Computed values

Task: estimate the transition-state theory on r²SCAN+rVV10 (no better than guessing on published processes) result for the initial uptake of Mo(CO)6 with no inhibitor on pristine Mo(110) compared with an amorphous Si3N4 surface carrying 4.3 NH2 and 4.3 NH groups per nm² (partial pressure of the precursor: 10 Pa) (remark: this method missed its lab check on sticking probabilities; first steps on ideal surfaces, not a film's selectivity; one patch of a glass that a learned potential made; the slab has a lower form; this approach missed its lab check on selectivity; uptake on Mo(110) may be too high).
Answer: decadic logarithm of the uptake rate ratio r(Mo(110))/r(Si3N4) at 150 °C 11.8, decadic logarithm of the uptake rate ratio r(Mo(110))/r(Si3N4) at 250 °C 10.3 and decadic logarithm of the uptake rate ratio r(Mo(110))/r(Si3N4) at 350 °C 9.3